Computed values

Crystal; Space group; Method; Bulk modulus [GPa]
sodium neptunium selenide (Na₂NpSe₃); C2/m, no. 12; r2SCAN+rVV10; 37